DFT results

1. HfCr2 (space group Fd-3m): HSE06 formation energy 0.69 eV/atom
2. tetragonal SnGaHf4 (space group P4/mcc, No. 124), 1/1 SL: r2SCAN volume 20.8 Å³/atom